Computed values

[the study of adsorption in the RPA (on RPBE's orbitals and structures)] hexagonal Pd3Th (P63/mmc, #194), (0001)-oriented surface: ΔE_RPA(top − best non-top site) for CO = 0.03 eV
[the study of adsorption in the RPA (on RPBE's orbitals and structures)] trigonal Ga2TaTi2C2 (P-3m1, #164), (0001)-oriented surface, sites: 2: ΔE_RPA(top − best non-top site) for CO = -0.18 eV